Calculated properties

- cubic SrAuP (001) (P213), d_slab = 6.5 Å: HISS (remark: doubtful: it includes the strain energy of another functional's geometry) surface energy 0.79 J/m2
- Au3InSb2 (I4/mmm), (100) surface, 7.9 Å film: SOGGA (remark: doubtful) density of states within about 0.2 eV of the Fermi level 0.592 states/eV per atom
- Ag2NiAu (Cmmm): PBEsol bulk modulus 153 GPa
- rhombohedral Au3Cu2 (R-3m), Ag replacing Au (next to 9 Au and 3 Cu), 1/21 substitution: BEEF-vdW density of states within about 0.4 eV of the Fermi level 0.306 states/eV per atom
- monoclinic CdZn3S3Se (Cm): LDA mean electron mass 0.12 m_e
- tetragonal SnGe2 (001) (I41/amd), 9.0 Å thick hydrogen-passivated film: HSE06 (remark: doubtful: it includes the strain energy of another functional's geometry) surface energy relative to the bulk and H2 molecules 0.450 J/m²
- monoclinic In5GaAl2As8 (Pm), neutral Al vacancy (site 1 of 2), 32-atom supercell, referenced to the pure elements: r2SCAN defect formation energy 4.17 eV
- tetragonal CaAg2SnS4 (I-42m): HSE06 volume 26.0 Å³/atom
- Y2TiNbSi2 (P-4m2), neutral Ti-on-Nb antisite, 24-atom cell: HSE06 (remark: doubtful: the cells may be in different spin or electronic states, so their differences needn't come from the stated change) spin polarisation near the Fermi level 35.54 %, net spin moment of the cell 4.777 μB
- Pb3S2Se (P21/m), (010) surface, 8.4 Å film: LAK (remark: doubtful: it includes the strain energy of another functional's geometry) surface energy 0.25 J/m2
- tetragonal WRhPtNi (I-4m2): HSE06 theoretical band gap 0.00 eV
- tetragonal USbSe (P4/nmm): LDA density of states within about 0.2 eV of the Fermi level 2.241 states/eV per atom, spin polarisation near the Fermi level 86.98 %, largest spin moment on one atom 2.181 μB; vs experiment: ordered moment = 1.5 μB (ZrSiS type, for U)